Calculated properties

Formula  Case  Method  Remark  Bader effective charge of zinc in the ground state [e]  Bader charge on Zn in the core-hole state, including the charge of the hole [e]  Difference between the highest and lowest initial-state Zn 2p3/2 shifts of like atoms [eV]
hydroxyl-terminated wurtzite ZnO(0001) with bridging OH at a surface density of 5.6 nm⁻²  surface Zn atom (bonded to 4 O; 1.1 Å below the adsorbate-free surface's top heavy atom; one of 3 alike) beside reacted AlCl3 (split into AlCl2 (on O and Zn) and Cl (on Zn)), coverage 0.92 per nm²  r2SCAN on r2SCAN+rVV10 geometries  the slab has an unscreened polarization field; other products may be lower  1.31  1.88  0.21